First-principles data

Within DFT (r2SCAN), tetragonal TaNbC2 (P4/mmm) (1/1 superlattice) is found to have a formation energy of -0.7 eV per atom.

Within DFT-PBEsol, rhombohedral zinc germanium nitride (R-3m) (+0.5% (0001) biaxial strain) is found to have a lattice constant a of 2.969 Å, a lattice constant c of 15.02 Å, a density of 7.212 g/cm³, a mean distance to the nearest neighbour of 2.082 Å, a shortest distance from Ge to its first shell of neighbours of 2.038 Å and a longest distance from Ge to its first shell of neighbours of 2.038 Å.